Computed values

At the r2SCAN level, Ta4Si (space group C2) shows a density of 14.52 g/cm³, an energy above competing phases of 88 meV/atom, a cohesive energy of 7.60 eV/atom and a states at Fermi level of 0.61 per eV per atom.